Simulation summary

- tetragonal CaLa2Cu2O6 (I4/mmm, No. 139), (101) facet, 11.1 Å slab: HSEsol (remark: doubtful: it includes the strain energy of another functional's geometry) specific surface energy 1.0 J/m2